Calculations on MgPd2Al9 in I41/amd, #141 with r2SCAN meta-GGA yield an interband ε2 (0.5 eV) of 140, an interband ε2 (0.75 eV) of 114, an interband ε2 (1 eV) of 74, an interband ε2 (1.25 eV) of 59, an interband ε2 (1.5 eV) of 46 and an interband ε2 (2 eV) of 31. Calculations on Ca2CuSi3 in Fmmm, #69 with r2SCAN meta-GGA yield an interband ε2 (0.5 eV) of 14, an interband ε2 (0.75 eV) of 19, an interband ε2 (1 eV) of 16, an interband ε2 (1.25 eV) of 9.3, an interband ε2 (1.5 eV) of 7.9 and an interband ε2 (2 eV) of 15. Calculations on La8Ir3PTe4 in R-3m with r²SCAN+rVV10 yield an interband ε2 (3 eV) of 15 and an interband ε2 (5 eV) of 9.7. With r2SCAN meta-GGA, we obtain for HfIr2Al3 in Pmc21, #26 an interband ε2 (3 eV) of 16 and an interband ε2 (5 eV) of 12. With r2SCAN meta-GGA, we obtain for HfZrRuIr in F-43m, #216 an interband ε2 (3 eV) of 16 and an interband ε2 (5 eV) of 14. With r2SCAN meta-GGA, we obtain for ScCoNiAl in F-43m, #216 an interband ε2 (3 eV) of 9.9 and an interband ε2 (5 eV) of 12. Calculations on Ba2Pd6AsP in R-3m, #166 with r2SCAN meta-GGA yield an interband ε2 (3 eV) of 9.8 and an interband ε2 (5 eV) of 5.0. Calculations on Sc2Ir2O7 in Fd-3m, #227 with r2SCAN meta-GGA yield an interband ε2 (3 eV) of 0.89 and an interband ε2 (5 eV) of 3.6. With r2SCAN meta-GGA, we obtain for Y2Pt9Sn in P4/mmm, #123 an interband ε2 (3 eV) of 17 and an interband ε2 (5 eV) of 8.7. Calculations on SrAuZn2Ge in I4mm with r2SCAN meta-GGA yield an interband ε2 (0.5 eV) of 23, an interband ε2 (0.75 eV) of 15, an interband ε2 (1 eV) of 7.9, an interband ε2 (1.25 eV) of 7.0, an interband ε2 (1.5 eV) of 10 and an interband ε2 (2 eV) of 17. Calculations on Ca3Pd2Ge4 in C2/m, #12 with r2SCAN meta-GGA yield an interband ε2 (0.5 eV) of 44, an interband ε2 (0.75 eV) of 35, an interband ε2 (1 eV) of 27, an interband ε2 (1.25 eV) of 26, an interband ε2 (1.5 eV) of 17 and an interband ε2 (2 eV) of 13. With r2SCAN meta-GGA, we obtain for LaCu3Si2 in C2/m an interband ε2 (0.5 eV) of 57, an interband ε2 (0.75 eV) of 37, an interband ε2 (1 eV) of 30, an interband ε2 (1.25 eV) of 23, an interband ε2 (1.5 eV) of 21 and an interband ε2 (2 eV) of 17. Calculations on Y2In2Al in P4/mbm, #127 with r2SCAN meta-GGA yield an interband ε2 (0.5 eV) of 46, an interband ε2 (0.75 eV) of 35, an interband ε2 (1 eV) of 33, an interband ε2 (1.25 eV) of 24, an interband ε2 (1.5 eV) of 24 and an interband ε2 (2 eV) of 22. Calculations on Sr2Zn2Ga in C2/c, #15 with r2SCAN meta-GGA yield an interband ε2 (3 eV) of 7.9 and an interband ε2 (5 eV) of 4.3. With r2SCAN meta-GGA, we obtain for Sr2GeSi2 in C2/m, #12 an interband ε2 (0.5 eV) of 23, an interband ε2 (0.75 eV) of 22, an interband ε2 (1 eV) of 22, an interband ε2 (1.25 eV) of 15, an interband ε2 (1.5 eV) of 15 and an interband ε2 (2 eV) of 10. With r2SCAN meta-GGA, we obtain for Y2In2AlSn3 in Pmmm an interband ε2 (0.5 eV) of 109, an interband ε2 (0.75 eV) of 62, an interband ε2 (1 eV) of 44, an interband ε2 (1.25 eV) of 31, an interband ε2 (1.5 eV) of 28 and an interband ε2 (2 eV) of 23. With r2SCAN meta-GGA, we obtain for Sc6C2AsS3 in C2/m, #12 an interband ε2 (3 eV) of 8.8 and an interband ε2 (5 eV) of 8.1. Calculations on SrPd3As in P4/nmm, #129 with r2SCAN meta-GGA yield an interband ε2 (3 eV) of 12 and an interband ε2 (5 eV) of 4.8. With r2SCAN meta-GGA, we obtain for Mo2Rh4Pt3 in C2/m an interband ε2 (3 eV) of 22 and an interband ε2 (5 eV) of 6.2. Calculations on MgNi3Al9 in C2/m, #12 with r2SCAN meta-GGA yield an interband ε2 (0.5 eV) of 111, an interband ε2 (0.75 eV) of 85, an interband ε2 (1 eV) of 60, an interband ε2 (1.25 eV) of 54, an interband ε2 (1.5 eV) of 41 and an interband ε2 (2 eV) of 31. Calculations on Y4Mg3Ir2 in P2/m, #10 with r2SCAN meta-GGA yield an interband ε2 (3 eV) of 8.2 and an interband ε2 (5 eV) of 5.4. Calculations on La2RuGa in P21/m, #11 with r2SCAN meta-GGA yield an interband ε2 (3 eV) of 16 and an interband ε2 (5 eV) of 5.7. Calculations on SrMgAgIn2 in Imm2 with r2SCAN meta-GGA yield an interband ε2 (0.5 eV) of 38, an interband ε2 (0.75 eV) of 22, an interband ε2 (1 eV) of 13, an interband ε2 (1.25 eV) of 13, an interband ε2 (1.5 eV) of 18 and an interband ε2 (2 eV) of 19. Calculations on CaAcMg2 in Fm-3m, #225 with r2SCAN meta-GGA yield an interband ε2 (3 eV) of 9.0 and an interband ε2 (5 eV) of 2.7. Calculations on MgAg2 in Cmcm, #63 with r2SCAN meta-GGA yield an interband ε2 (0.5 eV) of 89, an interband ε2 (0.75 eV) of 36, an interband ε2 (1 eV) of 13, an interband ε2 (1.25 eV) of 5.9, an interband ε2 (1.5 eV) of 3.3 and an interband ε2 (2 eV) of 4.2. Calculations on MgZn5 in Cmmm with r2SCAN meta-GGA yield an interband ε2 (3 eV) of 8.5 and an interband ε2 (5 eV) of 1.6. Calculations on WGaAl4 in P6322, #182 with r2SCAN meta-GGA yield an interband ε2 (3 eV) of 28 and an interband ε2 (5 eV) of 17. With r²SCAN+rVV10, we obtain for La8Ge3PTe4 in R-3m, #166 an interband ε2 (0.5 eV) of 0.50, an interband ε2 (0.75 eV) of 2.9, an interband ε2 (1 eV) of 7.6, an interband ε2 (1.25 eV) of 9.8, an interband ε2 (1.5 eV) of 9.5 and an interband ε2 (2 eV) of 6.5. Calculations on BaRhZn4 in Pmma, #51 with r2SCAN meta-GGA yield an interband ε2 (0.5 eV) of 84, an interband ε2 (0.75 eV) of 47, an interband ε2 (1 eV) of 36, an interband ε2 (1.25 eV) of 28, an interband ε2 (1.5 eV) of 21 and an interband ε2 (2 eV) of 12. Calculations on Ti5In2C3 in R-3m with r2SCAN meta-GGA yield an interband ε2 (0.5 eV) of 37, an interband ε2 (0.75 eV) of 28, an interband ε2 (1 eV) of 24, an interband ε2 (1.25 eV) of 19, an interband ε2 (1.5 eV) of 18 and an interband ε2 (2 eV) of 20. With r2SCAN meta-GGA, we obtain for Zn3Ga in P21/m an interband ε2 (0.5 eV) of 52, an interband ε2 (0.75 eV) of 40, an interband ε2 (1 eV) of 26, an interband ε2 (1.25 eV) of 24, an interband ε2 (1.5 eV) of 29 and an interband ε2 (2 eV) of 37. Calculations on Ag6InGa8 in R-3, #148 with r2SCAN meta-GGA yield an interband ε2 (3 eV) of 9.3 and an interband ε2 (5 eV) of 3.4.